Task: estimate the r2SCAN+rVV10 result for bis(cyclopentadienyl)cobalt adsorbed on a full inhibitor layer of bis(dimethylamino)dimethylsilane (bound by SiMe2(NMe2)2 + H* → SiC4H12N* + C2H7N; 0.7 per nm²) on SiOCH model surface of methylated a-SiO2 (2.8 Si-CH3/nm², 1.4 OH/nm²) (1.45 nm² periodic slab model) (remark: not checked against measurements; one patch of a glass that a learned potential made; the slab may have a lower form).
Answer: molecular E_ads, negative for exothermic adsorption -0.61 eV

Task: estimate the optB88-vdW//r2SCAN+rVV10 result for tetrakis(dimethylamido)hafnium adsorbed on a full inhibitor layer of butanal (bound by butanal + H* → C4H9O*; 3.0 per nm²), less one molecule per cell, on hydroxylated m-ZrO2(-111) with 4.5 bridging OH/nm² (1.33 nm² periodic slab model) (remark: not checked against measurements).
Answer: molecular E_ads, negative for exothermic adsorption -2.00 eV

Task: estimate the r2SCAN+rVV10 result for MoCl5 adsorbed on a full inhibitor layer of aniline (bound by aniline → C6H6N* + H*; 4.5 per nm²) on bare TiSi2(001) in the C54 phase (1.57 nm² periodic slab model) (remark: not checked against measurements; the adsorbed precursor is ionized, so this holds only at about one per cell; the slab has a lower form).
Answer: molecular E_ads, negative for exothermic adsorption -0.92 eV

Q: What does optB88-vdW//r2SCAN+rVV10 give for p-toluidine adsorbed on amorphous HfO2 with 6.7 OH per nm² (1.19 nm² cell) (remark: not checked against measurements; one patch of a glass that a learned potential made)?
A: The molecular E_ads, negative for exothermic adsorption is -1.57 eV.

Task: estimate the rev-vdW-DF2//r2SCAN+rVV10 result for dicarbonyl(methylcyclopentadienyl)(nitrosyl)molybdenum adsorbed on a full inhibitor layer of acetic acid (bound by AcOH → C2H3O* + O* + ½ H2; 3.9 per nm²), less one molecule per cell, on clean Mo(110) (1.54 nm² periodic slab model) (remark: not checked against measurements).
Answer: molecular E_ads, negative for exothermic adsorption -2.19 eV

Task: estimate the RPBE//r2SCAN+rVV10 result for aniline adsorbed on clean Pt(111) (1.07 nm² periodic slab model) (remark: not checked against measurements; its electronic state is in doubt).
Answer: molecular E_ads, negative for exothermic adsorption -0.18 eV

Q: What does r2SCAN+rVV10 give for (cyclopentadienyl)tris(dimethylamido)hafnium adsorbed on a full inhibitor layer of thiophene (bound by thiophene → C4H4S*; 2.7 per nm²), less one molecule per cell, on clean W(110) (1.48 nm² periodic slab model) (remark: not checked against measurements)?
A: The molecular E_ads, negative for exothermic adsorption is -1.09 eV.

Q: What does rev-vdW-DF2//r2SCAN+rVV10 give for Mo(CO)6 adsorbed on a full inhibitor layer of aniline (bound by aniline + OH* → C6H6N* + H2O; 4.5 per nm²) on amorphous Al2O3 film surface with an areal OH density of 7.2/nm² (1.11 nm² periodic slab model) (remark: not checked against measurements; one patch of a glass that a learned potential made; the slab has a lower form)?
A: The molecular E_ads, negative for exothermic adsorption is -0.28 eV.

Q: What does optB88-vdW//r2SCAN+rVV10 give for MoO2Cl2 adsorbed on a full inhibitor layer of 1-hexyne (bound by BuCCH → C6H9* + ½ H2; 5.6 per nm²), less one molecule per cell, on bare TiN(100) (1.78 nm² cell) (remark: not checked against measurements; it binds more strongly between the inhibitors)?
A: The molecular E_ads, negative for exothermic adsorption is -0.78 eV.

Task: estimate the rev-vdW-DF2//r2SCAN+rVV10 result for WCl5 adsorbed on model native oxide of Cu: Cu2O(100), bridging OH coverage 5.6 per nm² (1.43 nm² periodic slab model) (remark: not checked against measurements; a lower, reacted state exists; an electron probably moves on adsorption; includes a rearrangement of the surface).
Answer: molecular E_ads, negative for exothermic adsorption -1.54 eV

Task: estimate the r2SCAN+rVV10 result for HfCl4 adsorbed on a full inhibitor layer of ethanethiol (bound by EtSH → C2H5S* + ½ H2; 6.1 per nm²) on clean Cu(111) (1.48 nm² periodic slab model) (remark: not checked against measurements).
Answer: molecular E_ads, negative for exothermic adsorption -0.32 eV

Q: What does r2SCAN+rVV10 give for tricarbonyl(trimethylenemethane)ruthenium adsorbed on a full inhibitor layer of methanesulfonic acid (bound by MeSO3H → CH3SO3* + ½ H2; 5.7 per nm²), less one molecule per cell, on bare Ru(0001) (1.57 nm² cell) (remark: not checked against measurements)?
A: The molecular E_ads, negative for exothermic adsorption is -0.66 eV.

Q: What does HSE06-D3(BJ)//r2SCAN+rVV10 give for tetrakis(dimethylamido)hafnium adsorbed on a full inhibitor layer of methanesulfonic acid (bound by MeSO3H + NH2* → CH3SO3* + NH3; 3.4 per nm²) on amorphous Si3N4 film surface with NH2 and NH site densities of 4.3 and 4.3 nm⁻², respectively (1.16 nm² periodic slab model) (remark: not checked against measurements; one patch of a glass that a learned potential made; the slab has a lower form)?
A: The molecular E_ads, negative for exothermic adsorption is -0.85 eV.

Q: What does rev-vdW-DF2//r2SCAN+rVV10 give for acetic acid adsorbed on amorphous Ta2O5 film surface with an areal OH density of 4.7/nm² (1.27 nm² periodic slab model) (remark: not checked against measurements; one patch of a glass that a learned potential made; the slab has a lower form)?
A: The molecular E_ads, negative for exothermic adsorption is -1.42 eV.

Q: What does ωB97M-V//r2SCAN+rVV10 give for PH3 adsorbed on H-terminated Si(100)-(2×1), one H per surface dimer atom (1.18 nm² periodic slab model) (remark: not checked against measurements)?
A: The molecular E_ads, negative for exothermic adsorption is -0.28 eV.

Task: estimate the r2SCAN+rVV10 result for butanethiol adsorbed on amorphous TiO2 with 4.1 OH per nm² (1.46 nm² cell) (remark: not checked against measurements; one patch of a glass that a learned potential made).
Answer: molecular E_ads, negative for exothermic adsorption -1.12 eV